First-principles data

## Mo2P3Te2W2 [R3m, rhombohedral]
r2SCAN+D4 results
energy above competing phases: 60 meV/atom
states at Fermi level: 0.28 per eV per atom

## La2Sc2O [P4/mmm]
DFT (r2SCAN) results
volume: 24.2 Å³/atom